## ordered BaGa2Te1.5Se2.5 in Pm, no. 6
PET-OMat-S (machine-learned potential) results
mean atomic volume: 32.9 Å^3/atom

## half-Heusler TiIrAs in F-43m
TASK results
conduction-band effective mass: 0.64 m_0